Computed values

ωB97M-V//r2SCAN+rVV10 gives the reaction HfI4 → HfI4* (between the inhibitors) at a full inhibitor layer of (dimethylamino)trimethylsilane (bound by SiMe3(NMe2) + H* → SiC3H9* + C2H7N; 2.5 per nm²), less one molecule per cell, on a-HfO$_2$ (6.7 OH/nm²) (supercell area of 1.19 nm²) (remark: not checked against measurements; a higher saddle may lie on the way; a lower path may exist; one patch of a glass that a learned potential made; the top may be a constrained point on the way into the layer) a TS energy relative to separated reactants of -0.73 eV and an E$_{TS}$ − E$_{IS}$, with the adsorbed state as initial state (IS) of 1.12 eV.